FrCsPtH2 (Cmcm) by PBEsol+SOC (remark: doubtful: it includes the strain energy of another functional's geometry) => formation energy referenced to the I4/mmm phases of Fr2PtH2 and Cs2PtH2 0.112 meV per atom